Simulation summary

According to DFT (r2SCAN), Cr8Tc (R-3) has a density ρ of 7.36 g/cm³, a signed distance to the hull of all other phases (positive above) of 37 meV/atom, a cohesive energy (E_coh) of 3.76 eV atom⁻¹ and a DOS at the Fermi level of 0.42 per eV per atom.

At the r2SCAN+rVV10 level, Hf3Ir (I-42m) shows a density ρ of 15.21 g/cm³, a signed distance to the hull of all other phases (positive above) of 23 meV/atom, a cohesive energy (E_coh) of 7.49 eV atom⁻¹ and a DOS at the Fermi level of 0.96 per eV per atom.

At the DFT (r2SCAN) level, full-Heusler MgPd2Sb shows a density ρ of 8.72 g/cm³, a signed distance to the hull of all other phases (positive above) of 31 meV/atom, a cohesive energy (E_coh) of 3.71 eV atom⁻¹ and a DOS at the Fermi level of 0.30 per eV per atom.

Experiment gives CoFe2O4 (Fd-3m) a density of 5.29 g/cm³ (spinel, X-ray density). At the DFT (r2SCAN) level, spinel CoFe2O4 shows a density ρ of 5.29 g/cm³, a signed distance to the hull of all other phases (positive above) of 47 meV/atom and a cohesive energy (E_coh) of 5.15 eV atom⁻¹.

At the DFT (r2SCAN) level, Ho2Rh12As7 (P-3) shows a density ρ of 10.55 g/cm³, a signed distance to the hull of all other phases (positive above) of 9 meV/atom and a DOS at the Fermi level of 0.66 per eV per atom.

At the r2SCAN+rVV10 level, NaBiTe2 (R-3m) shows a density ρ of 6.27 g/cm³, a signed distance to the hull of all other phases (positive above) of -62 meV/atom and a cohesive energy (E_coh) of 2.82 eV atom⁻¹.

In the lab, BaSnO3 (Pm-3m) shows a density of 7.23 g/cm³ (calculated from lattice parameter). According to r2SCAN+rVV10, cubic BaSnO3 (Pm-3m) has a density ρ of 7.23 g/cm³, a signed distance to the hull of all other phases (positive above) of -41 meV/atom and a cohesive energy (E_coh) of 5.41 eV atom⁻¹.

At the DFT (r2SCAN) level, Fe7Rh (Im-3m) shows a density ρ of 8.43 g/cm³, a signed distance to the hull of all other phases (positive above) of 7 meV/atom, a cohesive energy (E_coh) of 4.84 eV atom⁻¹ and a DOS at the Fermi level of 0.75 per eV per atom.

At the DFT (r2SCAN) level, Dy3GaO6 (Cmc21) shows a density ρ of 8.23 g/cm³ and a signed distance to the hull of all other phases (positive above) of -3 meV/atom.

At the DFT (r2SCAN) level, Al2CS (P-3m1) shows a density ρ of 2.56 g/cm³, a signed distance to the hull of all other phases (positive above) of -31 meV/atom and a cohesive energy (E_coh) of 5.16 eV atom⁻¹.

According to DFT (r2SCAN), MgCo2O4 (Fd-3m) has a density ρ of 5.19 g/cm³, a signed distance to the hull of all other phases (positive above) of -30 meV/atom and a cohesive energy (E_coh) of 5.03 eV atom⁻¹.

At the DFT-PBEsol level, Zr6FeBi2 (P-62m) shows a density ρ of 8.81 g/cm³, a signed distance to the hull of all other phases (positive above) of -48 meV/atom and a DOS at the Fermi level of 1.00 per eV per atom.

At the DFT (r2SCAN) level, ThRhC2 (Amm2) shows a density ρ of 10.25 g/cm³, a signed distance to the hull of all other phases (positive above) of 120 meV/atom, a cohesive energy (E_coh) of 7.03 eV atom⁻¹ and a DOS at the Fermi level of 0.44 per eV per atom.

According to r2SCAN+rVV10, Mg4HgS5 (R3m) has a density ρ of 3.30 g/cm³, a signed distance to the hull of all other phases (positive above) of 60 meV/atom and a cohesive energy (E_coh) of 3.68 eV atom⁻¹.

According to DFT (r2SCAN), infinite-layer SrFeO2 has a density ρ of 5.31 g/cm³, a signed distance to the hull of all other phases (positive above) of 71 meV/atom and a cohesive energy (E_coh) of 5.28 eV atom⁻¹.

Experiment gives Sr2EuSbO6 (tetragonal) a density of 6.3 g/cm³. According to DFT (r2SCAN), Sr2EuSbO6 (P21/c) has a density ρ of 6.27 g/cm³, a signed distance to the hull of all other phases (positive above) of -38 meV/atom and a cohesive energy (E_coh) of 5.27 eV atom⁻¹.

At the DFT (r2SCAN) level, Nb2Cr2C3 (C2/m) shows a density ρ of 6.90 g/cm³.

According to rev-vdW-DF2, Ge3Te4 (R-3m) has a density ρ of 6.27 g/cm³, a signed distance to the hull of all other phases (positive above) of 30 meV/atom and a DOS at the Fermi level of 0.64 per eV per atom.

When ZnTiO3 (R-3) is measured, the density is 5.12 g/cm³ (298 K). At the vdW-DF3-opt2 level, ecandrewsite (ZnTiO3) shows a density ρ of 5.16 g/cm³ and a signed distance to the hull of all other phases (positive above) of 10 meV/atom.

In experiments on Ti2AlC0.5N0.5 (alloy, hexagonal, P63/mmc), the density is 4.2 g/cm³ (polycrystal, experimental density). According to DFT (r2SCAN), Ti4Al2CN (P-3m1) has a density ρ of 4.19 g/cm³, a signed distance to the hull of all other phases (positive above) of 4 meV/atom, a cohesive energy (E_coh) of 5.82 eV atom⁻¹ and a DOS at the Fermi level of 0.51 per eV per atom.

At the DFT (r2SCAN) level, HoCuAs2 (P4/nmm) shows a density ρ of 8.54 g/cm³, a signed distance to the hull of all other phases (positive above) of -27 meV/atom and a DOS at the Fermi level of 0.19 per eV per atom.

According to r2SCAN+rVV10, BaY2O2 (I4/mmm) has a density ρ of 4.01 g/cm³, a signed distance to the hull of all other phases (positive above) of 85 meV/atom, a cohesive energy (E_coh) of 5.85 eV atom⁻¹ and a DOS at the Fermi level of 0.49 per eV per atom.

According to DFT (r2SCAN), Y4ZrN5 (C2/m) has a density ρ of 6.13 g/cm³, a signed distance to the hull of all other phases (positive above) of 2 meV/atom, a cohesive energy (E_coh) of 6.58 eV atom⁻¹ and a DOS at the Fermi level of 0.14 per eV per atom.

According to DFT (r2SCAN), GaOF (P41212) has a density ρ of 5.20 g/cm³, a signed distance to the hull of all other phases (positive above) of 14 meV/atom and a cohesive energy (E_coh) of 4.62 eV atom⁻¹.